Bi₄MgO₈ (bismuth magnesium oxide) (P1, #1) by r2SCAN (remark: signs depend on the cell's orientation) => piezoelectric tensor component e21 -0.17 C/m2, piezoelectric tensor component e22 0.09 C/m2, piezoelectric tensor component e23 0.60 C/m2, piezoelectric tensor component e24 0.74 C/m2, piezoelectric tensor component e25 -0.61 C/m2, piezoelectric tensor component e26 -0.74 C/m2
Ba2MoO3F4 (Cc) by r2SCAN (remark: signs depend on the cell's orientation) => piezoelectric tensor component e11 -0.11 C/m2, piezoelectric tensor component e12 0.22 C/m2, piezoelectric tensor component e13 -0.72 C/m2, piezoelectric tensor component e15 0.56 C/m2, piezoelectric tensor component e24 0.07 C/m2, piezoelectric tensor component e26 -0.11 C/m2
Mg3MnTe4 (P-4m2) by r2SCAN+rVV10 and PBEsol+U (remark: signs depend on the cell's orientation) => piezoelectric tensor component e15 -0.13 C/m2, piezoelectric tensor component e31 -0.12 C/m2
BaTaAsO₆ (P312, #149) by r2SCAN (remark: signs depend on the cell's orientation) => piezoelectric tensor component e14 -0.14 C/m2, piezoelectric tensor component e22 0.16 C/m2